LAK on r2SCAN geometries gives an O atom (neighbours Ga at 1.84 Å (which has 3 O), Ga at 1.84 Å (4 O), Zn at 2.04 Å (5 O); 2.45 Å from the defect) at an O vacancy with one H 2.3 Å away (charge 0; as H on metal; the missing O was bonded to 1 Ga and 2 Zn; the metals nearest to the vacant site are Ga at 1.6 Å, Zn at 2.0 Å, Zn at 2.7 Å, Ga at 3.0 Å and Ga at 3.7 Å) in a-InGaZnO₄ (low density, 5.53 g/cc) (remark: a learned potential made the glass; the structure isn't a minimum in HSE06; it may ionize in a larger cell; this form is never the stable one in HSE06) a net s spin on the atom (in its PAW sphere) of 0.005 electrons and a net p spin on the atom (in its PAW sphere) of 0.047 electrons.